| Crystal | Space group | Case | measured | Theory | Remark | Result |
|---|---|---|---|---|---|---|
| ScPdAg(001) slab | Cmcm, orthorhombic | slab thickness = 10.7 Å | - | vdW-DF-cx | - | surface energy γ 1.72 J/m² |
| SnO2(100) slab | Pnma, orthorhombic | slab thickness = 9.2 Å | SnO2 (phase not stated): electron affinity = 4.3 eV (conduction band minimum relative to vacuum) | DFT (PBEsol) | - | conduction band minimum below the vacuum level 6.55 eV |
| Fe2NiAs | I-4, tetragonal | - | - | PET-OMat-S (machine-learned potential) | without LO-TO splitting | highest Γ-point phonon frequency 322 cm-1 |
| TaWMo2C4 | P3m1, trigonal | neutral C vacancy (next to 6 Mo), 32-atom supercell | - | r2SCAN meta-GGA | - | avg. 1NN radial relaxation around the defect (+ outward, − inward) 0.027 Å; displacement d_max of the most displaced host atom 0.048 Å |
| HfSn2S4Se2 | C2/m, monoclinic | ultrathin sheet, 3-layer slab | - | HSE12s | - | conduction band minimum below the vacuum level 5.44 eV |
| Zr2TiPt4Si4 | Immm, orthorhombic | - | - | HISS | - | atomic volume 15.8 Å^3/atom |
| ZrSn4S2Se8 | P3m1, trigonal | - | - | r²SCAN+D3(BJ) | - | lattice parameter a 3.789 Å; unit-cell edge length c 30.81 Å |
| Mg2TiSn | P4/mmm, tetragonal | - | - | r²SCAN+rVV10 | - | density of states N(E) averaged over approximately EF ± 0.4 eV 0.585 states/eV per atom |